First-principles data

Compound & System & Method & Remark & Result \\
\hline
Ru self-diffusion along the Σ13 (31-40)[0001] symmetric tilt grain boundary in hcp Ru & - & DFT-PBEsol & the same calculation in r2SCAN missed its lab check & Q along [0001] (formation + migration) 2.68 eV; Q along [5-720] (formation + migration) 2.84 eV \\
Cu lattice diffusion in face-centred cubic Al & - & RPBE & the same calculation in r2SCAN missed its lab check & diffusion activation energy Q, including any defect formation 1.14 eV \\
Cu self-diffusion along the coincidence interface of Cu(111) with O-terminated α-quartz SiO2(0001) & 4:1 supercell match, relative rotation 0°, with the strain (2.8% and 2.8%) applied to SiO2 & DFT-PBEsol & the same calculation in r2SCAN missed its lab check; an idealized interface; may depend on the cell's width & Q along [-101] (formation + migration) 0.99 eV; Q along [1-21] (formation + migration) 0.99 eV; change in diffusion activation energy from bulk to boundary (direction of lowest activation energy) -1.08 eV \\
diffusion of selenium atoms along the Σ9 coincidence-site-lattice symmetric tilt boundary (221)[1-10] in fcc silver & - & RPBE & the same calculation in r2SCAN missed its lab check & Q along [1-10] (formation + migration) 0.45 eV; Q along [11-4] (formation + migration) 0.73 eV; change in diffusion activation energy from bulk to boundary (direction of lowest activation energy) -0.52 eV; Qgb,min − Q_bulk + E_seg -0.80 eV \\
intergranular diffusion of cobalt along the Σ5(210)[001] symmetrical tilt boundary of bcc niobium & - & RPBE & the same calculation in r2SCAN missed its lab check; may depend on the cell's width & Q along [1-20] (formation + migration) 2.35 eV; change in diffusion activation energy from bulk to boundary (direction of lowest activation energy) -0.91 eV; Qgb,min − Q_bulk + E_seg -1.63 eV \\
Ti bulk diffusion in W (bcc) & - & DFT-r2SCAN & this method missed its lab check & diffusion activation energy Q, including any defect formation 5.57 eV \\
Cu self-diffusion along the coincidence interface of Cu(111) with two sheets of graphene & 12:13 interface supercell, layers twisted by 16.1°, graphene lattice strained -1.5% and -1.5% & rev-vdW-DF2 & the same calculation in r2SCAN missed its lab check; an idealized interface & Q along [-101] (formation + migration) 0.93 eV; Q along [1-21] (formation + migration) 0.93 eV; change in diffusion activation energy from bulk to boundary (direction of lowest activation energy) -0.91 eV \\
Mo self-diffusion along the Σ11 (113)[1-10] symmetric tilt grain boundary in bcc Mo & - & RPBE & the same calculation in r2SCAN missed its lab check & Q along [1-10] (formation + migration) 1.92 eV; Q along [33-2] (formation + migration) 2.14 eV; change in diffusion activation energy from bulk to boundary (direction of lowest activation energy) -2.03 eV \\
O diffusion along the coincidence interface of Rh(111) with Ta-terminated WC-type TaN(0001) & matched at 16:13 surface cells, rotated by 13.9°, TaN strained by 1.5% and 1.5% & DFT-r2SCAN & this method missed its lab check; an idealized interface & Q along [-101] (formation + migration) 2.50 eV; Q along [1-21] (formation + migration) 2.50 eV; change in diffusion activation energy from bulk to boundary (direction of lowest activation energy) 0.97 eV; Qgb,min − Q_bulk + E_seg -2.72 eV \\
Mn diffusion along the Σ9 (221)[1-10] symmetric tilt grain boundary in fcc Cu & - & DFT-PBEsol & the same calculation in r2SCAN missed its lab check & Q along [1-10] (formation + migration) 1.10 eV; Q along [11-4] (formation + migration) 1.14 eV \\
O diffusion along the Cu(111)/N-terminated TiN(111) coincidence interface & 4:3 supercell match, relative rotation 30°, with the strain (-2.4% and -2.4%) applied to TiN & DFT-r2SCAN & this method missed its lab check; an idealized interface & Q along [-101] (formation + migration) 0.89 eV; Q along [1-21] (formation + migration) 0.89 eV; change in diffusion activation energy from bulk to boundary (direction of lowest activation energy) 0.30 eV; Qgb,min − Q_bulk + E_seg -0.10 eV \\
S lattice diffusion in face-centred cubic Rh & - & DFT-PBEsol & the same calculation in r2SCAN missed its lab check & diffusion activation energy Q, including any defect formation 2.50 eV \\
diffusion of palladium atoms along the Σ9 coincidence-site-lattice symmetric tilt boundary (221)[1-10] in fcc gold & - & RPBE & the same calculation in r2SCAN missed its lab check & Q along [1-10] (formation + migration) 0.97 eV; Q along [11-4] (formation + migration) 0.97 eV \\
Ir self-diffusion in the Σ5 (310)[001] symmetric tilt GB of fcc Ir & - & RPBE & the same calculation in r2SCAN missed its lab check & Q along [001] (formation + migration) 1.95 eV; Q along [1-30] (formation + migration) 1.88 eV; change in diffusion activation energy from bulk to boundary (direction of lowest activation energy) -2.19 eV \\
Al self-diffusion along the coincidence interface of Al(111) with Ti-terminated TiN(111) & matched at 13:12 surface cells, rotated by 16.1°, TiN strained by -1.7% and -1.7% & DFT-r2SCAN & this method missed its lab check; an idealized interface & Q along [-101] (formation + migration) 1.08 eV; Q along [1-21] (formation + migration) 1.08 eV; change in diffusion activation energy from bulk to boundary (direction of lowest activation energy) -0.44 eV \\
Ti self-diffusion along the (10-11)[1-210] symmetric tilt grain boundary in hcp Ti & - & DFT-PBEsol & the same calculation in r2SCAN missed its lab check & Q along [1-210] (formation + migration) 1.59 eV; Q along [10-1-2] (formation + migration) 2.46 eV \\
Mo self-diffusion along the coincidence interface of Mo(110) with TiN(001) & 12:10 supercell match, relative rotation 26.2°, with the strain (-1.9% and -4.1%) applied to TiN & DFT-r2SCAN & this method missed its lab check; an idealized interface & Q along [-111] (formation + migration) 2.47 eV; Q along [1-12] (formation + migration) 2.47 eV; change in diffusion activation energy from bulk to boundary (direction of lowest activation energy) -1.95 eV \\
Ta self-diffusion along the Σ5 (310)[001] symmetric tilt grain boundary in bcc Ta & - & DFT-PBEsol & the same calculation in r2SCAN missed its lab check & Q along [001] (formation + migration) 1.80 eV; Q along [1-30] (formation + migration) 1.80 eV; change in diffusion activation energy from bulk to boundary (direction of lowest activation energy) -2.04 eV \\
Cu self-diffusion along the coincidence interface of Cu(111) with Mo(110) & commensurate 10:8 supercell, rotated 5.3°, with Mo strained 0.3%/-1.7% & DFT-r2SCAN & this method missed its lab check; an idealized interface & Q along [-101] (formation + migration) 1.55 eV; Q along [1-21] (formation + migration) 1.75 eV; change in diffusion activation energy from bulk to boundary (direction of lowest activation energy) -0.41 eV \\